Computed values

With transition-state theory on r2SCAN+rVV10 (no better than guessing on published processes), we obtain for the initial uptake of tetrakis(ethylmethylamido)hafnium with no inhibitor on wurtzite CoO(0001) with 5.7 bridging OH per nm² (a model of cobalt's native oxide) versus amorphous SiO2 with 4.1 OH per nm² (10 Pa precursor partial pressure) (remark: this method missed its lab check on sticking probabilities; first steps on ideal surfaces, not a film's selectivity; one patch of a glass that a learned potential made; the slab has a lower form; this approach missed its lab check on selectivity; uptake on SiO2 may be too high) a log10 of the uptake rate on oxidised Co over that on SiO2 (150 °C) of 0.0, a log10 of the uptake rate on oxidised Co over that on SiO2 (250 °C) of 0.0 and a log10 of the uptake rate on oxidised Co over that on SiO2 (350 °C) of 0.0.